DFT results

crystal, space group, system, method, result
Hf7 Li1 Si7 Te7, #13, -, r2SCAN, E_f -0.80 eV/atom
K6LiMg4AlSb2As4, C222, -, r2SCAN+rVV10, cell volume per atom 27.4 A^3/atom
P2 Ra2 S6, #2, -, HSE06, calculated minimum direct energy gap 3.86 eV
ordered MoTe1.5Se0.5, #64, -, r2SCAN+rVV10, net magnetic moment μ 0.00 Bohr magnetons per atom
Al1 La1 Pt2, #194, -, r2SCAN, E_f -1.20 eV/atom
In1 Si11 Y16, #81, -, r2SCAN, density 4.44 g/cm^3; energy above the convex hull of competing phases 30 meV atom⁻¹; cohesion energy 5.06 eV/atom; Fermi-level density of states 0.29 per eV per atom
KSnP, P63mc, -, r2SCAN+rVV10, cell volume per atom 29.1 A^3/atom
Bi1 Co2 Ga1, #129, NSP calculation, r2SCAN, cell volume per atom 17.4 A^3/atom